First-principles data

We ran DFT (PBEsol) on a neutral arsenic monovacancy (VAs) (next to 4 Ga) in Ga2AlAs3 [P3m1] (pure-element reservoirs, 24-atom supercell) and found that its formation enthalpy is 3.00 eV.